Calculated properties

At the r2SCAN+U level, Mg4FeO5 (R-3m) (remark: the magnetic order is undecided) shows a maximum local magnetic moment of 3.49 μB, a saturation magnetisation μ_0M_s of 0.49 T and a ferromagnetic stabilization energy relative to the lowest competing magnetic order of 0.0 meV per magnetic atom.
According to r2SCAN+rVV10, tetragonal LuSbTe (P4/nmm) has a crystallographic density Dx of 8.66 g/cm^3, a cohesion energy of 4.01 eV per atom and a density of states at the Fermi energy of 0.467 per eV per atom.
According to HSEsol, hexagonal NaLiTe (P6̄2m) has a magnetic moment per atom of 0.00 μB/atom.
At the r2SCAN level, LiAlVO3 (C2) shows a formation enthalpy of -2.69 eV per atom.
At the r2SCAN+rVV10 level, cubic ordered Cs₀.₅Rb₀.₅Cl (Fm3̄m) shows a formation enthalpy of -2.30 eV per atom.
According to r2SCAN, orthorhombic KGd₂Cl₄F₃ (Cmmm) has a volume of 24.1 Å3/atom.
According to r2SCAN, hexagonal Mo₅Si₃C (P6₃/mcm) has a crystallographic density Dx of 8.01 g/cm^3, a formation energy with respect to competing phases of 41 meV per atom, a cohesion energy of 5.85 eV per atom and a density of states at the Fermi energy of 0.46 per eV per atom.
According to PBE, VOs2 (I4/mmm) has a formation enthalpy of -0.03 eV per atom.